DFT results

Compound, Space group, Functional, Remark, Electron effective mass m* [m_0]
Ag2CuPS4, Aem2, GGA-PBEsol, -, 0.19
Ag2InAsS4, I-4, r²SCAN, doubtful, 0.56
Ca2Zn4S5Te, P3, r²SCAN, -, 0.20
Li4ZrS4, I-42m, TASK, -, 1.00